Computed values

| crystal | space group | method | remark | energy of mixing from SnTe and CaTe in the Fm-3m structure [meV/atom] |
|---|---|---|---|---|
| Ca₃SnTe₄ | Pm3̄m | LDA | doubtful: the cell and its end members may not have kept one structure | 21.57 |
| CaSn₃Te₄ | Pm3̄m | LDA | doubtful | 15.16 |
| CaSnTe₂ | P4/mmm | HSE06 | doubtful: it includes the strain energy of another functional's geometry | -29.52 |